Simulation summary

At the DFT-PBE level, Er2Mn13Fe4 (No. 160) shows an energy of formation of 0.0 eV/atom. At the MACE-MPA-0 (machine-learned potential) level, WRu (No. 166) shows a volume of 15 Å³/atom.